{"compound": "ordered LaAuAl₀.₅In₀.₅Ga₂", "space_group": "Pmm2", "system": "periodic 2/2 multilayer", "method": "r²SCAN", "mean Al–neighbor distance (4 nearest neighbors) [Å]": 2.620}